We ran transition-state theory on HSE06-D3(BJ)//r²SCAN+rVV10 on the reaction O-H* + SiH3Cl → O-SiH3* + HCl on methylated amorphous SiO2 (a model of SiOCH), with 2.8 Si-CH3 and 1.4 OH per nm² (1.45 nm² cell, gas at 10 Pa) (remark: not checked against measurements; one patch of a glass that a learned potential made; the slab may have a lower form) and found that its activation energy from the local Arrhenius slope for gaseous product desorption at 250 °C is 0.17 eV and its log10 of the desorption rate constant of the gaseous product in s⁻¹ at 250 °C is 13.0.